BiK3F6 (R3, no. 146) / vdW-DF-cx / electron effective mass m*: 1.67 m0